Simulation summary

crystal, symmetry, theory, result
orthorhombic Cu7Ag, Pmmm, r²SCAN, a-axis resistivity at room temperature 2.1 μΩ·cm; resistivity ρb at room temperature 1.9 μΩ·cm; resistivity parallel to c at room temperature 2.2 μΩ·cm
CuAl2-type Zr2Ni, -, r²SCAN, a-axis resistivity at room temperature 78 μΩ·cm; resistivity parallel to c at room temperature 120 μΩ·cm